First-principles data

| formula | system | method | remark | ¹⁴N isotropic hyperfine coupling constant [MHz] | ¹⁴N anisotropic hyperfine constant b (A∥ = a + 2b) [MHz] |
|---|---|---|---|---|---|
| 2H-AlN | oxygen–hafnium defect pair (O_N–Hf_Al), charge +1, spin 1/2, about C1 symmetry, nucleus: N with 4 Al at 1.88 to 1.90 Å, 3.61 Å from the atom with the most spin | r²SCAN on HSE06 geometries | in a test radical the isotropic part was over 25% off the all-electron value | 27.5 | 2.18 |